First-principles data

Within LDA, MoV2Se6 (P-1) (C2/m order) is found to have an electronic DOS in a window of about ±0.4 eV centered on the Fermi energy of 0.472 states/eV per atom.
Within HSEsol, Ta7ZrC4 (Pm) is found to have an electronic DOS in a window of about ±0.4 eV centered on the Fermi energy of 0.296 states/eV per atom.
Sn3Si5C6Ge2 (P3m1) (+1.6% biaxial strain in the (0001) plane) was studied in rev-vdW-DF2, where its electronic DOS in a window of about ±0.4 eV centered on the Fermi energy equals 0.129 states/eV per atom, its strain energy Es equals 6.092 meV atom⁻¹ and its avg. in-plane stress (+ = tension) equals 4.040 GPa.
GaAlPt2NiTi (Pmm2) (Pmm2 order with 100% unlike pairs) was studied in PBEsol, where its electronic DOS in a window of about ±0.4 eV centered on the Fermi energy equals 0.657 states/eV per atom and its configurational energy relative to the ordered Pmm2 structure containing 0% unlike pairs equals -7.220 meV atom⁻¹.